DFT results

With HSE06, we obtain for the complex formed by substitutional S on the P site and the P vacancy in zinc-blende indium monophosphide (charge +1, spin 1/2, about C1 symmetry, nucleus: P with 4 In at 2.54 to 2.58 Å, 6.43 Å from the atom with the most spin) (remark: this charge is never the stable one; the isotropic part lacks core polarization) a ³¹P principal hyperfine coupling constant (smallest in magnitude) of 112 MHz, an intermediate-magnitude principal value of the ³¹P hyperfine tensor of 114 MHz and a largest-magnitude principal value of the ³¹P hyperfine tensor of 161 MHz.